Simulation summary

electron ionization of gaseous RuF3(NH2) with neutral loss of RuF3 to leave NH2⁺ and 2 free electrons
functional: ωB97M-V//ωB97X-D3(BJ)
remark: not checked against measurements; a ground state's spin is unsure
thermochemical reaction threshold ΔE(0 K): 13.39 eV

pre-reaction complex of the gas-phase ligand exchange SiHCl3 + AlCl3 → SiCl4 + AlHCl2, singlet spin state
functional: ωB97X-D3(BJ)
ΔS(298 K, 1 bar) relative to separated reactants: -148.1 J/(mol K)
Cl–Al distance for the extra bond between the two reactants: 2.45 Å
Cl–Al Mayer BO (additional inter-reactant bond): 0.43
net Hirshfeld charge on the first reactant moiety: 0.24 e